Calculated properties

Compound	Space group	System	Theory	Remark	Formation enthalpy [eV]
covellite CuS	P63/mmc	neutral S vacancy (4-fold site), 36-atom cell, S-rich	DFT (PBE)	-	1.44
monoclinic ordered Ge0.375Si0.625	Cm	neutral antisite germanium on the silicon sublattice (Ge_Si) (site 1 of 5), 32-atom cell, Si-rich	PET-OMAD-S (machine-learned potential)	-	-0.01
tetragonal NbP	I41md	neutral niobium interstitial (Nb_i), 36-atom cell, P-rich	DFT (PBE)	doubtful	6.97
CdTe	-	neutral tellurium-site vacancy (V_Te), 32-atom cell, Cd-rich	PET-OMat-S (machine-learned potential)	-	1.75
SnSiO4	C2221	neutral Sn vacancy, 24-atom cell, from the pure elements	r2SCAN meta-GGA	-	11.26
tetragonal Cu2As	P4/nmm	neutral arsenic-site vacancy (V_As), 24-atom cell, Cu-rich	DFT (PBE)	doubtful: it includes the strain energy of another functional's geometry	1.06
orthorhombic ordered TaAs0.5P0.5	Imm2	neutral antisite arsenic on the tantalum sublattice (As_Ta) (next to 2 As and 4 P), 36-atom cell, from the pure elements	DFT (PBE)	-	3.70
orthorhombic PdS2	-	neutral sulfur-site vacancy (V_S), 24-atom cell, Pd-rich	PET-OMat-S (machine-learned potential)	doubtful: it includes the strain energy of another functional's geometry	1.33